DFT results

At the r2SCAN+rVV10 level, orthorhombic CsAgH<sub>2</sub>I<sub>4</sub> [I222] shows a splitting of the top two valence bands of 0.05 eV. At the r2SCAN+rVV10 level, orthorhombic Ca<sub>4</sub>AsNTe [Cmcm] shows a splitting of the top two valence bands of 0.00 eV.